Calculated properties

Crystal, Case, Functional, Remark, ⁶⁷Zn NQCC (C_Q) [MHz], Asymmetry parameter of the nuclear quadrupole interaction
amorphous InGaZnO4 (cooled at 270 K/ps), "Zn atom (bonded to 4 O; 3.25 Å from the defect) at interstitial H (charge +1; as a hydroxyl; nearest metals Zn at 2.3 Å, In at 2.6 Å, Ga at 2.6 Å, Zn at 2.7 Å and In at 3.0 Å)", DFT-r2SCAN, "such values missed their lab check; a learned potential made the glass; the sign means little, as η is near 1", -18.4, 0.93